First-principles data

crystal  space group  case  method  result
Mg3ZnO4  Cmmm  -  PBEsol  formation energy -2.43 eV per atom
Sn3SiO8  Pmmm  Pmmm order with 0% unlike pairs  LDA  calculated band gap 0.72 eV